Simulation summary

tetragonal PbTiO3, [001] axis strained by +1.6%, remaining dimensions unchanged by PBE -> average nearest-neighbor distance ⟨dNN⟩ 1.993 Å, shortest Ti–neighbor distance in the first coordination shell 1.744 Å, d_max from Ti to its first coordination shell 1.744 Å
Ba2TiSnO6 in P4/mmm, +3% biaxial strain in the (110) plane, other dimensions held by PBEsol -> average nearest-neighbor distance ⟨dNN⟩ 2.206 Å, shortest Sn–neighbor distance in the first coordination shell 2.086 Å, d_max from Sn to its first coordination shell 2.144 Å
MgCr4S8 in R3m, rhombohedral, [11-20] axis strained by +4.5%, remaining dimensions unchanged by PBE -> average nearest-neighbor distance ⟨dNN⟩ 2.390 Å, shortest Mg–neighbor distance in the first coordination shell 2.517 Å, d_max from Mg to its first coordination shell 2.628 Å
GaP in Fm-3m, on the lattice of InP by PBEsol -> average nearest-neighbor distance ⟨dNN⟩ 2.726 Å, ⟨d⟩ from the Ga site to its 6 NNs 2.726 Å
RbInS2 in I-42d, tetragonal, in the KInS2 lattice by PBEsol -> average nearest-neighbor distance ⟨dNN⟩ 2.619 Å, ⟨d⟩ from the Rb site to its 4 NNs 3.151 Å
Mo3IrO8 in R-3, -2.4% biaxial strain in the (0001) plane, other dimensions held by PBE -> average nearest-neighbor distance ⟨dNN⟩ 2.000 Å, shortest Mo–neighbor distance in the first coordination shell 1.993 Å, d_max from Mo to its first coordination shell 2.021 Å
GdScSi4 in I-4m2, tetragonal, in the GdYSi4 lattice by PBEsol -> average nearest-neighbor distance ⟨dNN⟩ 2.558 Å, ⟨d⟩ from the Sc site to its 12 NNs 3.049 Å
NbNiAl2 in I-4m2, +3% biaxial strain in the (001) plane, other dimensions held by PBEsol -> average nearest-neighbor distance ⟨dNN⟩ 2.748 Å, shortest Ni–neighbor distance in the first coordination shell 2.748 Å, d_max from Ni to its first coordination shell 2.806 Å
ordered Sc0.8In0.2N in I4/m, tetragonal, (001)-plane biaxial strain: +2%, cell clamped out of plane by r2SCAN -> average nearest-neighbor distance ⟨dNN⟩ 2.245 Å, shortest N–neighbor distance in the first coordination shell 2.239 Å, d_max from N to its first coordination shell 2.396 Å
CdGeI4 in Pm, monoclinic, [010] axis strained by -2.25%, remaining dimensions unchanged by PBE+D3(BJ) -> average nearest-neighbor distance ⟨dNN⟩ 2.985 Å, shortest I–neighbor distance in the first coordination shell 2.983 Å, d_max from I to its first coordination shell 3.016 Å
orthorhombic tridymite (SiO2) in C222_1, orthorhombic, [010] axis strained by -4.5%, remaining dimensions unchanged by PBE -> average nearest-neighbor distance ⟨dNN⟩ 1.618 Å, shortest Si–neighbor distance in the first coordination shell 1.612 Å, d_max from Si to its first coordination shell 1.629 Å
ordered Ge0.9Si0.1 in I-4m2, tetragonal, under +2.25% shear between [001] and [110] by LDA -> average nearest-neighbor distance ⟨dNN⟩ 2.412 Å, shortest Si–neighbor distance in the first coordination shell 2.390 Å, d_max from Si to its first coordination shell 2.407 Å